Simulation summary

formula	case	theory	shortest bond from adsorbate C to surface Y [Å]	largest change in Ru-C bond length on adsorption [Å]	largest change in C-C bond length on adsorption [Å]
Ru(EtCp)2 adsorbed on fluorinated bixbyite Y2O3(111), with 3.1 bridging F per nm²	molecularly adsorbed at 0.52 per nm²	r2SCAN+rVV10	3.04	-0.042	0.012